S3 Zr2 (R-3, rhombohedral) was studied in HSE, where its density of states within about 0.4 eV of the Fermi level equals 0.329 states/eV per atom.

Y3ScBiTe3 (Amm2) was studied in LAK, where its density of states within about 0.4 eV of the Fermi level equals 0.555 states/eV per atom.

Within r²SCAN, a neutral Fe vacancy (site 1 of 4) in Fe15Co (Pm-3m) (32-atom cell) is found to have a density of states within about 0.4 eV of the Fermi level of 0.729 states/eV per atom, a spin polarisation near the Fermi level of -43.52 %, a net spin moment of the cell of 78.22 μB and a largest spin moment on one atom of 2.721 μB.

Within GGA-PBEsol, a strontium atom occupying a rhodium lattice site in L12 TiRh3 (1-in-24 replacement) is found to have a density of states within about 0.4 eV of the Fermi level of 0.836 states/eV per atom.

An iridium atom occupying a niobium lattice site (site 1 of 3) in Nb1 Se2 (P-6m2, hexagonal) (1-in-12 replacement) was studied in GFN1-xTB (tight binding), where its density of states within about 0.4 eV of the Fermi level equals 0.927 states/eV per atom.

Within GGA-PBEsol, Co1 Cu2 Ni3 (P-3m1, trigonal) is found to have a density of states within about 0.4 eV of the Fermi level of 1.106 states/eV per atom, a spin polarisation near the Fermi level of -62.67 %, a shear modulus (Hill average) of 89.99 GPa, a Young's modulus (Hill average) of 235.6 GPa, an elastic constant C11 of 359.0 GPa and an elastic constant C12 of 143.9 GPa.

Ag2 Pd3 Sn1 (P2/m, monoclinic) was studied in HSE, where its density of states within about 0.4 eV of the Fermi level equals 0.262 states/eV per atom.

Within SCAN+rVV10, a neutral titanium-on-germanium antisite in Ge2 Si1 Ti5 (Fmmm, orthorhombic) (supercell size: 32 atoms) is found to have a density of states within about 0.4 eV of the Fermi level of 0.945 states/eV per atom.

Within r²SCAN, a bismuth atom occupying a palladium lattice site in kotulskite (PdTe) (doped with 6.25% bismuth) is found to have a density of states within about 0.4 eV of the Fermi level of 0.522 states/eV per atom.

Within HSE, a neutral selenium-on-indium antisite in a sheet of In1 Sb2 Se1 (supercell size: 36 atoms) is found to have a density of states within about 0.4 eV of the Fermi level of 0.338 states/eV per atom.

A strontium atom occupying a barium lattice site in Ba1 Ga2 Ni3 (P-1, triclinic) (1-in-4 replacement) was studied in rev-vdW-DF2, where its density of states within about 0.4 eV of the Fermi level equals 0.682 states/eV per atom.

A neutral calcium-on-gold antisite in Al2 Au1 Ca1 Pt1 (P4/nmm, tetragonal) (supercell size: 30 atoms) was studied in optB88-vdW, where its density of states within about 0.4 eV of the Fermi level equals 0.503 states/eV per atom.